First-principles data

The band of the symmetric C-H stretch of CH3 bonded to O (3 modes per cell) at the reacting site before the step O-H* + O-Hf(OMe)3* → (O)2Hf(OMe)2* + MeOH (earlier: Hf(OMe)4 monomer binds at O-H and loses OMe as MeOH) on OH-terminated amorphous SiO2 (4.1 OH nm⁻²) (simulation cell of 1.5 nm²) was studied in r2SCAN+rVV10 (remark: not checked against measurements; one small patch, and a learned potential made the glass), where its infrared intensity (per cell, field normal to the surface) equals 120 km/mol.